Calculated properties

When Na$_{6}$AsPO$_{8}$ (space group P23) is calculated with SevenNet-0 (machine-learned potential), the formation energy per atom is -1.9 eV per atom.